intermetallic Pt₂Sn₃ (101̄1) surface (P6₃/mmc)
functional: r2SCAN+rVV10
specific surface energy: 1.16 J/m2

intermetallic Ti₅VRh₆ (211) surface (P4/mmm)
functional: r²SCAN
specific surface energy: 2.28 J/m2